First-principles data

TiCaP2O6 (P21, monoclinic) was studied in r2SCAN+U, where its density equals 3.19 g/cm³ and its energy above competing phases equals 74 meV/atom.
Within r2SCAN+rVV10, Na2SeI6 (Fddd) is found to have a density of 4.35 g/cm³, an energy above competing phases of 59 meV/atom and a cohesive energy of 2.12 eV/atom.
Within r2SCAN, MoSc2O6 (P21/c, monoclinic) is found to have a density of 4.63 g/cm³, an energy above competing phases of 22 meV/atom and a cohesive energy of 6.50 eV/atom.
Ti2VMoTe5 (C2/m) was studied in r2SCAN+rVV10, where its density equals 6.82 g/cm³, its energy above competing phases equals 99 meV/atom, its cohesive energy equals 4.29 eV/atom and its states at Fermi level equals 0.13 per eV per atom.